{"compound": "Zn₄SeS₃", "space_group": "P4̄3m, #215", "system": "Zn vacancy hopping, ion charge: 2, path: the easiest", "method": "r²SCAN on a learned potential's paths", "barrier height for migration [eV]": 1.10}
{"compound": "RbTlPuSe3", "space_group": "P21/m", "method": "DFT-HSE06", "calculated monolayer band gap [eV]": 1.28}
{"compound": "TaSe", "space_group": "R3̄m, #166", "method": "r²SCAN+rVV10", "minimum Ta–Se interatomic distance [angstrom]": 2.58}
{"compound": "SnGeS₃", "space_group": "P2₁/c, #14", "system": "(010)-oriented surface, terminated by S over Sn, from the bulk band edges", "method": "DFT-HSE06", "ionization potential (IP) [eV]": 5.89}